First-principles data

- hexagonal-diamond germanium, biaxial ε_∥ = +2.4%, (11-20) plane: rSCAN E_strained − E_unstrained 13.28 meV/atom, mean in-plane stress σ_∥ (positive = tensile) 3.741 GPa